Sc2MoAl3 (space group No. 166) was studied in r2SCAN, where its free-carrier plasma frequency equals 3.65 eV, its rms band velocity at the Fermi level equals 4.19 ×10⁵ m/s, its bulk resistivity × electron mean free path equals 17.1 ×10⁻¹⁶ Ω m², its lowest free-carrier plasma energy equals 3.25 eV, its Drude plasma energy (maximum over directions) equals 4.33 eV and its resistivity scaling figure of merit ρλ for the best axis equals 12.3 ×10⁻¹⁶ Ω m².